DFT results

α-AlF3(01-12) + 1 AlF3, ligand transfer F* + Ga(NMe2)3 → NMe2* + GaF(NMe2)2, which hands NMe2 to the added Al atom (originally bonded to 5 F), lateral cell area of 1.92 nm² | r2SCAN+rVV10 (remark: the saddle may be that of another motion) | zero-point energy contribution to the activation energy from the adsorbed state 0.01 eV | zero-point energy correction to the transition-state energy, relative to the separated reactants -0.01 eV
clean (10-10)-oriented slab of wurtzite ZnO, ligand transfer O* + SOF2 → O-SOF* + F*, which hands F to a top Zn atom (originally bonded to 3 O), lateral cell area of 1.34 nm² | r2SCAN+rVV10 | zero-point energy contribution to the activation energy from the adsorbed state -0.02 eV | zero-point energy correction to the transition-state energy, relative to the separated reactants 0.01 eV | zero-point vibrational energy correction to the adsorption energy before reaction 0.03 eV | ZPE correction to the reaction energy (separated reactants → product) 0.02 eV
SiO2(101) surface (α-cristobalite) bearing 4.9 OH/nm² as single silanols, reaction O-Ni(C5H5)* + N2H4 → O-Ni(NHNH2)* + CpH (co-reactant's ligand exchange; following O-H* + NiCp2 → O-Ni(C5H5)* + CpH; the grafted Ni is bonded to one O of the surface), 1.63 nm² slab cell | r2SCAN+rVV10 | ZPE contribution to the surface reaction barrier E_a, referenced to the adsorbed reactant -0.15 eV | zero-point energy correction to the transition-state energy relative to the separated reactants -0.04 eV | ΔE_ZPE of adsorption, prior to reaction 0.11 eV | ZPE correction to the reaction energy, separated reactants → separated products -0.03 eV
(111)-oriented silicon in which every top surface atom carries one H atom, etch step (*Si)2SiI2 → the surface without it + SiI2(g) (SiI2 leaving; once the site has reacted with 1 HI), periodic slab with a lateral area of 1.15 nm² | r2SCAN+rVV10 (remark: the saddle may be that of another motion) | ZPE correction to the activation barrier -0.07 eV